Simulation summary

a-S71Se19In10 / r²SCAN+rVV10 / ΔE_form: -0.063 eV per atom
amorphous In11Te89 / r²SCAN+rVV10 / ΔE_form: -0.005 eV per atom
amorphous Ge8Se60Te32 / r²SCAN+rVV10 / ΔE_form: 0.022 eV per atom
a-Te55Se38Ge7 / r²SCAN+rVV10 / ΔE_form: 0.045 eV per atom
a-Te33S26Se26As15 / r²SCAN+rVV10 / ΔE_form: 0.050 eV per atom
a-Te89Ga11 / r²SCAN+rVV10 / ΔE_form: 0.004 eV per atom